First-principles data

* 2H-MoS2 (P63/mmc) with P on 1.56% of the S sites (5.8×10²⁰ cm⁻³), bulk layered crystal, periodic array of neutral dopants, at the undoped r2SCAN+rVV10 lattice, no spin-orbit coupling: r2SCAN on r2SCAN+rVV10 geometries (remark: not checked against measurements) undoped-host energy of the K conduction-band valley measured from the conduction band minimum 0.064 eV, change on doping in the energy of the conduction valley at K relative to the band edge 0.000 eV
* gaseous ScPhCl2, name: dichloro(phenyl)scandium: binary-encounter-Bethe (BEB) theory on G0W0 levels//ωB97X-D3(BJ) (remark: not checked against measurements) total EI cross section (10 eV) 0.0729 Å², total EI cross section (12 eV) 1.08 Å², total EI cross section (15 eV) 4.36 Å², total EI cross section (20 eV) 9.89 Å², total EI cross section (30 eV) 17.4 Å², total EI cross section (50 eV) 23.2 Å²
* elemental silicon (Fd-3m, No. 227), Tl_Si at the perfect screw dislocation, Burgers vector 1/2⟨110⟩, line along ⟨110⟩, core structure: glide set, reconstructed with a double period, one defect per 15.4 Å of line: r2SCAN meta-GGA d_NN(Tl) at the dislocation core, q = -1 2.54 Å, Löwdin Q(Tl), core site, charge state -1 -0.18 e, distance of the lowest-energy site from the dislocation core centre, charge state -1 0.9 Å, percentage excess in Voronoi volume, in the pristine core, at its preferred site in charge state -1 4.7 %
* gaseous B(OMe)3, name: trimethoxyborane: binary-encounter-Bethe (BEB) theory on Hartree-Fock orbitals with an ωB97M-V threshold (remark: this method missed its lab check) maximum total ionisation cross section by electron impact 14.2 Å²
* Os (P63/mmc), free-standing 0.65 nm thick (0001) film, 3 atomic layers, with 7.7 N atoms/nm² adsorbed in an ordered layer on the top face: PBEsol on rescaled r2SCAN geometries (remark: not checked against measurements) E_ads per N atom (vs. ½ N2, negative = exothermic, ZPE excluded) -0.57 eV
* bare Al(111), band of the symmetric Al-Mo stretch of Mo bonded to four Al, two Cl and O (mixed with the motion of the slab's own bonds; Mo-Cl stretch of Cl bonded to Mo; one mode per cell) at the reacting site after the step MoO2Cl2 → MoOCl2* + O*, 1.1 nm² cell: rev-vdW-DF2 (remark: such values missed their lab check in r2SCAN+rVV10; the product may have lower forms; less sure, as it couples to atoms that were held) harmonic wavenumber 329 cm⁻¹
* β-Si3N4(0001) (NH2: 6.0/nm², NH: 6.0/nm²), reaction N-H* + B(OiPr)3 → N-B(OiPr)2* + iPrOH (first ligand exchange), cell area 1.50 nm²: r2SCAN+rVV10 final-state B–N bond length (new bond) 1.42 Å
* the reaction Ru(cymene)(tmm)* → Ru(cyclo[C(C(CH3)2)CHCHC(CH3)CHCH])(tmm)* + H* on Ru(0001) precovered with 10.1 H per nm², 1.59 nm² cell, cymene: p-cymene, tmm: trimethylenemethane: RPBE//rev-vdW-DF2 (remark: the search may have missed a lower arrangement of the layer; the reactant is unbound in this method, so this means little) activation energy from the adsorbed reactant 0.40 eV
* aqueous-phase scission of the Si-O linkage by F⁻ in the Si(CH3)(OH)2-OSiH3 cluster representing a low-κ organosilicate dielectric, 4 additional explicit water molecules, 1 M etchant, associative mechanism: ωB97M-V/SMD//B3LYP-D4 (remark: this method missed its lab check) gas-phase electronic component of the free-energy barrier at 25 °C -90.4 kJ mol⁻¹, continuum solvation contribution to the Gibbs energy of activation at 25 °C 76.0 kJ mol⁻¹, contribution of the zero-point energy change to the free energy of activation at 25 °C 15.2 kJ mol⁻¹, thermal enthalpy contribution to ΔG‡ at 25 °C -4.7 kJ mol⁻¹, entropy term (-TΔS) of the free energy barrier at 25 °C 64.8 kJ mol⁻¹
* polar orthorhombic (Pca21) HfO2 with Lu on 6.25% of the cation sites and compensating vacancies on 1.56% of the O sites, (001) film at -2% biaxial strain, one quasi-random Hf30Lu2O63 cell, uniform polarization reversal with oxygen crossing the cation planes, through Pbcm: DFT-LDA (remark: not checked against measurements) barrier height for polarization switching 145.2 meV per formula unit, energy difference between the reversed and initial states at fixed dopant positions 1.9 meV per formula unit, ½ΔP on switching, c-axis component 67.0 μC cm⁻²
* regular Si-O bond near the interface of SiO2-covered polar 4H-SiC faces (model 3), 0.2 Å into the amorphous SiO2 from interface 1, the Si face, (0001), of 4H-SiC against SiO2, total charge 0, reaction: Si-O + NH3 → Si-NH2 + H-O: HSE06 hybrid DFT (remark: one path at one site in one model; the bonds that change differ from those named; not checked against measurements) barrier for the forward reaction 2.08 eV, activation energy of the reverse reaction 1.07 eV, reaction energy, ΔE 1.00 eV
* N diffusing outward at the W(110) surface, weakest-bound of 6 N adatoms per supercell (10.5 atoms/nm²), from its preferred site 2.15 to 4.3 Å below the surface to its preferred subsurface site in the top 2.15 Å, others still adsorbed: r2SCAN+rVV10 + harmonic transition-state theory on rescaled rev-vdW-DF2 geometries and vibrations (remark: not checked against measurements) log₁₀ rate constant (s⁻¹) at 200 °C -1.4, log₁₀ rate constant (s⁻¹) at 300 °C 1.1, log₁₀ rate constant (s⁻¹) at 400 °C 2.9